Simulation summary

beta-Ga$_{2}$O$_{3}$ (space group C2/m, no. 12), $\mathrm{N_{O}}$-$\mathrm{Li_{Ga}}$, charge +1, spin 1, on the Ga site with 4 O at a mean 1.84 Å and the O site with 3 Ga at a mean 1.91 Å, about C1 symmetry, nucleus: Ga with 4 O at 1.80 to 1.99 Å, 2.74 Å from the atom with the most spin by HSE06 (remark: the isotropic part lacks core polarization) → smallest-magnitude principal value of the ⁶⁹Ga hyperfine tensor 53.8 MHz, intermediate-magnitude principal value of the ⁶⁹Ga hyperfine tensor 54.3 MHz, ⁶⁹Ga principal hyperfine coupling constant (largest in magnitude) 74.9 MHz